Computed values

barium palladium gallium silicide (Ba2Pd6GaSi) (C2/m); r2SCAN; bulk modulus B_0: 85 GPa